Calculated properties

isolated system of one neutral lithium atom and one neutral arsenic atom, most stable electronic state found within the spin-unrestricted approach / scalar-relativistic r2SCAN / number of unpaired electrons (n$_{α}$ − n$_{β}$) at r = 0.35 Å: 0.00 / number of unpaired electrons (n$_{α}$ − n$_{β}$) at r = 0.4 Å: 0.00 / number of unpaired electrons (n$_{α}$ − n$_{β}$) at r = 0.45 Å: 0.00 / number of unpaired electrons (n$_{α}$ − n$_{β}$) at r = 0.5 Å: 0.00 / number of unpaired electrons (n$_{α}$ − n$_{β}$) at r = 0.6 Å: 0.00 / number of unpaired electrons (n$_{α}$ − n$_{β}$) at r = 0.7 Å: 0.00
a-Si$_{3}$N$_{4}$ with 4.3 NH$_{2}$/nm² and 4.3 NH/nm², reaction [C5H7O2]* + HfCp(OMe)3 → OMe* + [C5H7O2]Hf(C5H5)(OMe)2 (HfCp(OMe)3 = (cyclopentadienyl)trimethoxohafnium) at a full inhibitor layer of acetylacetone (enol) (bound by Hacac + NH2* → C5H7O2* + NH3; 3.4 per nm²), 1.16 nm² periodic slab model / optB88-vdW//r2SCAN+rVV10 (remark: not checked against measurements; from a constrained structure, not a true saddle; its edge-sharing tetrahedra may be unusually reactive; one patch of a glass that a learned potential made; the slab has a lower form) / transition-state energy referenced to the reactants at infinite separation: 3.35 eV / surface reaction barrier starting from the adsorbed state: 4.45 eV
the product complex of the gas-phase ligand exchange HfCl4 + Al(C2H5)3 → Hf(C2H5)Cl3 + Al(C2H5)2Cl, singlet / ωB97X-D3(BJ) / r_Hf–Cl (bond cleaved in the reaction): 2.56 Å / hafnium-chlorine bond order from Mayer analysis for the bond that the reaction breaks: 0.57 / r_Al–C (bond cleaved in the reaction): 4.29 Å / aluminum-carbon bond order from Mayer analysis for the bond that the reaction breaks: 0.00 / Hf-C bond distance (bond that forms during the reaction): 2.16 Å / Hf–C Mayer BO (bond made in the reaction): 1.12
amorphous SiO$_{2}$ film surface with an areal OH density of 4.1/nm², reaction [C2H3O2]* + Ru(EtCp)2 → EtCp* + [C2H3O2]Ru(EtCp) (Ru(EtCp)2 = bis(ethylcyclopentadienyl)ruthenium) at a full inhibitor layer of acetic acid (bound by AcOH + OH* → C2H3O2* + H2O; 3.4 per nm²), less one molecule per cell,, 1.45 nm² periodic slab model / ωB97M-V//r2SCAN+rVV10 (remark: not checked against measurements; from a constrained structure, not a true saddle; one patch of a glass that a learned potential made; the slab has a lower form) / transition-state energy referenced to the reactants at infinite separation: 2.32 eV / surface reaction barrier starting from the adsorbed state: 3.17 eV
the reaction SiF2I2* → SiF2I* + I* on Si-terminated C49-TiSi2(021) (axes a < c < b) / harmonic transition-state theory on RPBE//rev-vdW-DF2 (remark: a pose with a barely broken bond is lower) / log10 of the reverse rate coefficient in s⁻¹ per surface site at 300 °C, for unit coverages of the reacting species: -0.1
hydroxylated monoclinic ZrO$_{2}$($\bar{1}$11) with 4.5 bridging OH nm⁻², reaction HfCp2Cl2 → Hf(C5H5)2Cl* + Cl* (HfCp2Cl2 = dichlorobis(cyclopentadienyl)hafnium), 1.33 nm² supercell, gas pressure 10 Pa / transition-state theory on optB88-vdW//r2SCAN+rVV10 (remark: r2SCAN+rVV10 missed its lab check on sticking probabilities; includes a rearrangement of the surface; the product can fall back, so it assumes a further step that takes 1 s) / log10 of the net rate per site in s⁻¹ at 150 °C, for this reaction in the absence of competing ones: 3.1 / log10 of the net rate per site in s⁻¹ at 250 °C, for this reaction in the absence of competing ones: 2.3 / log10 of the net rate per site in s⁻¹ at 350 °C, for this reaction in the absence of competing ones: 0.0 / log10 of the net rate per site in s⁻¹ at 450 °C, for this reaction in the absence of competing ones: -2.0
SiH$_{2}$Cl$_{2}$ at the H-terminated 4H-SiC(0001) surface, one H atom per topmost Si, molecularly adsorbed at 1.02 per nm² / r2SCAN+rVV10 / Bader net charge on the adsorbed molecule or its fragments: -0.01 e / vacuum level shift upon adsorption: -0.13 eV
B_Ti defect 4.0 Å beneath the Al-terminated (110) surface of Al$_{3}$Ti, relaxed B position: off-site / r2SCAN+rVV10 on rescaled rev-vdW-DF2 geometries (remark: the same calculation in rev-vdW-DF2 missed its lab check on pure metals) / ΔE for host + BH$_{3}$(g) → host with B in place of one Ti + 3/2 H$_{2}$(g) + Ti(s): 2.51 eV